r²SCAN molecular dynamics gives one impact of a neutral 15 eV He atom on bare W(100) (incident along the normal, on a line that passes 1.63 Å from W at the top and 1.06 Å from W 1.5 Å below the top, slab at 0 K) (remark: not checked against measurements; one trajectory, not a mean) a kinetic energy of the scattered He of 5.90 eV, a reflected He energy as a percentage of its incident energy of 39.3 %, an exit angle of the scattered He from the surface normal of 13 ° and a change in flight direction of the He projectile on reflection of 167 °.